DFT results

compound, symmetry, method, K_0 [GPa]
Bi8Ni5Th6, I-4, r2SCAN meta-GGA, 95
MgO6Pt3, Cmmm, r2SCAN meta-GGA, 212
MnO4Pt, P21212, r2SCAN+U, 228
Ca4F15H4O8Tm9, P63mc, r2SCAN meta-GGA, 126